{"compound": "amorphous-phase InGaZnO4", "system": "Zn atom (bonded to 4 O; 3.81 Å from the defect) at an O vacancy (charge +2; the missing O was bonded to 1 Ga and 2 Zn; nearest metals Zn at 2.0 Å, Zn at 2.0 Å, Ga at 2.6 Å, Ga at 2.9 Å and In at 3.7 Å)", "method": "DFT-r2SCAN", "remark": "such values missed their lab check; a learned potential made the glass; includes a lasting rearrangement of the glass", "electric quadrupole interaction constant C_Q(⁶⁷Zn) [MHz]": -25.3, "asymmetry parameter η of the electric field gradient tensor": 0.62}